formula	space group	system	theory	remark	result
hexagonal GaN	-	Pt_Ga, charge state +1, S = 1, approximately Cs symmetry	HSE	the ground state is unsure	total spin population on the Ga atoms 0.07 electrons; total spin population on the N atoms 1.02 electrons; total spin population on the Pt atoms 0.91 electrons
zinc-blende GaP	F-43m	Te on P's site next to a vacancy of P, charge +1, spin 1/2, about C1 symmetry	DD-PBE0 on HSE06 geometries	this charge is never the stable one	total spin population on the Ga atoms 0.65 electrons; total spin population on the P atoms 0.34 electrons; total spin population on the Te atoms 0.01 electrons
argutite (GeO2)	-	Si_Ge-Ga_Ge associate, charge state +1, S = 1, approximately Cs symmetry	DD-PBE0 on HSE06 geometries	-	total spin population on the Ga atoms -0.01 electrons; total spin population on the Ge atoms -0.03 electrons; total spin population on the O atoms 2.05 electrons; total spin population on the Si atoms -0.01 electrons
ordered Hf0.5Zr0.5O2	Pc	Y_Zr-Ga_Hf associate, polar orthorhombic phase, alternating Hf/Zr (001) layers, charge state -1, S = 1/2, approximately C1 symmetry	HSE	this charge is never the stable one	total spin population on the Ga atoms -0.01 electrons; total spin population on the Hf atoms -0.01 electrons; total spin population on the O atoms 1.03 electrons; total spin population on the Y atoms 0.00 electrons; total spin population on the Zr atoms -0.01 electrons
Ge-I	-	N_Ge-Ga_Ge associate, q = -1, S = 1/2, nearly C_3v, lattice parameters fixed at experimental values	r2SCAN on HSE06 geometries	the cell is far too small for this state; sensitive to the k-mesh	total spin population on the Ga atoms 0.02 electrons; total spin population on the Ge atoms 0.91 electrons; total spin population on the N atoms 0.07 electrons
cassiterite (SnO2)	-	H_i-Ga_Sn associate, q = +1, S = 1/2, approximately C1 symmetry	HSE	-	total spin population on the Ga atoms -0.01 electrons; total spin population on the H atoms 0.00 electrons; total spin population on the O atoms 1.02 electrons; total spin population on the Sn atoms -0.01 electrons
MgO	Fm-3m	Na_Mg-Ga_Mg associate, defect charge -1, electron spin 1/2, point symmetry close to C_2v	HSE	this charge is never the stable one	total spin population on the Ga atoms 0.39 electrons; total spin population on the Mg atoms 0.09 electrons; total spin population on the Na atoms 0.00 electrons; total spin population on the O atoms 0.51 electrons
β-Ga2O3	-	W_Ga, +1 charge state, total spin 1, Ga site with 6 bonds to O averaging 2.00 Å, approximate point group C1	r2SCAN on HSE06 geometries	-	total spin population on the Ga atoms 0.08 electrons; total spin population on the O atoms 0.42 electrons; total spin population on the W atoms 1.49 electrons
monoclinic ZrO2	-	N_O-Ga_Zr associate, net charge +3, electron spin 1/2, host O site with 3 bonds to Zr averaging 2.09 Å, symmetry close to C1	HSE	-	total spin population on the Ga atoms 0.02 electrons; total spin population on the N atoms 0.54 electrons; total spin population on the O atoms 0.41 electrons; total spin population on the Zr atoms 0.04 electrons
α-quartz SiO2	P3221	Li_i-Ga_Si associate, q = -1, S = 1/2, approximately C1 symmetry	PBEsol on HSE06 geometries	this charge is never the stable one	total spin population on the Ga atoms 0.41 electrons; total spin population on the Li atoms 0.01 electrons; total spin population on the O atoms 0.53 electrons; total spin population on the Si atoms 0.06 electrons
bixbyite In2O3	Ia-3	N_O-Ga_In associate, +3 charge state, total spin 1, In site with 6 bonds to O averaging 2.19 Å, approximate point group C1	PBEsol on HSE06 geometries	the ground state is unsure	total spin population on the Ga atoms 0.05 electrons; total spin population on the In atoms 0.05 electrons; total spin population on the N atoms 1.06 electrons; total spin population on the O atoms 0.83 electrons